Simulation summary

Task: estimate the DFT (r2SCAN) result for Sb at the B position (Sb_B) in zinc blende boron monoarsenide (charge +2) (remark: such values missed their lab check).
Answer: As 3d ΔBE (initial state, defective minus perfect crystal, 4-atom average at 2.5 Å from the defect center) 1.40 eV